Computed values

Crystal	Case	Functional	Remark	Result
clean iridium (111) surface	reaction MoCl5 → MoCl4* + Cl* at a full inhibitor layer of aniline (bound by aniline → aniline*; 1.3 per nm²), 1.59 nm² cell, gas at 10 Pa	transition-state theory on rev-vdW-DF2//r2SCAN+rVV10	not checked against measurements; with estimated vibrations	log10 of the rate constant of the reaction from the adsorbed state in s⁻¹ (400 °C) 10.4
amorphous Si$_3$N$_4$ surface with 4.3 NH$_2$ nm⁻² and 4.3 NH nm⁻²	reaction N-H* + Ir(acac)3 → N-Ir(acac)2* + Hacac (Ir(acac)3 = tris(acetylacetonato)iridium), 2.33 nm² cell, gas at 10 Pa	transition-state theory on r2SCAN+rVV10	not checked against measurements; its edge-sharing tetrahedra may be unusually reactive; one patch of a glass that a learned potential made; the slab has a lower form	Arrhenius activation energy of desorption of the gaseous product (250 °C) 1.27 eV; log10 of the prefactor of desorption of the gaseous product in s⁻¹ (250 °C) 20.0; log10 of the rate constant of desorption of the gaseous product in s⁻¹ (250 °C) 7.8
amorphous Al$_2$O$_3$ with 7.2 OH/nm²	reaction O-[C3H9Si]* + WF6 → O-WF5* + [C3H9Si]F at a full inhibitor layer of (dimethylamino)trimethylsilane (bound by SiMe3(NMe2) + H* → SiC3H9* + C2H7N; 2.7 per nm²), 1.11 nm² cell, gas at 10 Pa	transition-state theory on HSE06-D3(BJ)//r2SCAN+rVV10	not checked against measurements; one patch of a glass that a learned potential made; the slab has a lower form; with estimated vibrations	Arrhenius activation energy of the reaction from the adsorbed state (400 °C) 1.11 eV; log10 of the rate constant of the reaction from the adsorbed state in s⁻¹ (400 °C) 2.1; log10 of the reverse rate constant in s⁻¹ (400 °C) -6.0; log10 of the reaction probability per collision (400 °C) -11.0
bare Ru(0001)	RuO4 adsorbed on a full inhibitor layer of butyltrihydroxysilane (bound by Si(nBu)(OH)3 → SiC4H11O3* + ½ H2; 5.1 per nm²), less one molecule per cell,, 1.57 nm² cell	transition-state theory on rev-vdW-DF2//r2SCAN+rVV10	not checked against measurements; the adsorbed precursor is ionized, so this holds only at about one per cell; the reference layer relaxed to a lower form; with estimated vibrations	Arrhenius activation energy of molecular desorption (250 °C) 0.90 eV; log10 of the rate constant of molecular desorption in s⁻¹ (150 °C) 4.7; log10 of the rate constant of molecular desorption in s⁻¹ (250 °C) 6.8; log10 of the rate constant of molecular desorption in s⁻¹ (350 °C) 8.1
bare W(110)	reaction C8H18O3P* + H2O → OctPO3H2 + OH* at a full inhibitor layer of octylphosphonic acid (bound by OctPO3H2 → PC8H18O3* + ½ H2; 5.4 per nm²), 1.48 nm² cell, gas at 10 Pa	transition-state theory on rev-vdW-DF2//r2SCAN+rVV10	r2SCAN+rVV10 missed its lab check on layers' densities and losses; the loss may only thin the layer; with estimated vibrations	log10 of the net rate per site in s⁻¹, ignoring competing reactions (150 °C) -12.5; log10 of the net rate per site in s⁻¹, ignoring competing reactions (250 °C) -7.9; log10 of the net rate per site in s⁻¹, ignoring competing reactions (350 °C) -4.8; log10 of the net rate per site in s⁻¹, ignoring competing reactions (450 °C) -2.5
clean TiN(100)	Mo(CO)6 adsorbed on a full inhibitor layer of butylamine (bound by BuNH2 → C4H10N* + ½ H2; 5.6 per nm²), 1.78 nm² cell	r2SCAN+rVV10	its electronic state is in doubt	shortest distance from the molecule's O to an inhibitor's H 2.55 Å; height of the precursor's Mo above the undisturbed layer's top heavy atom 4.1 Å; net Bader charge of the adsorbed molecule -0.05 e
clean copper (111) surface	reaction C2H5S* → C2H5* + S* at a full inhibitor layer of diethyl disulfide (bound by Et2S2 → 2 C2H5S*; 2.7 per nm²), 1.48 nm² cell	transition-state theory on rev-vdW-DF2//r2SCAN+rVV10	r2SCAN+rVV10 missed its lab check on layers' densities and losses; the products may lie far above their lowest places; with estimated vibrations	log10 of the reverse rate constant in s⁻¹ (250 °C) 6.0
amorphous SiO$_2$ with adsorbed O-Mo(PhEt)(PhEt·H)* (OH density 4.1 per nm²) from the addition of bis(ethylbenzene)molybdenum to O-H* with no gas-phase byproduct	reaction Mo(PhEt)(PhEt·H)* + H2 → Mo(PhEt·H)(H2)* + PhEt (with the co-reactant's H-H bond parted), 1.45 nm² cell, gas at 10 Pa	transition-state theory on ωB97M-V//r2SCAN+rVV10	not checked against measurements; a lower path may exist; one patch of a glass that a learned potential made; the precursor's own reaction is doubtful; the slab has a lower form	log10 of the rate constant of the reaction from the adsorbed state in s⁻¹ (250 °C) 0.5